ZrAlSe (P4/nmm); r2SCAN meta-GGA; volume: 20.7 A^3/atom
sulvanite-type TaCu$_3$Te$_4$, tellurium-site bismuth, sublattice concentration 1/16; PET-MAD-S 1.6 (machine-learned potential); substitutional energy: 1.49 eV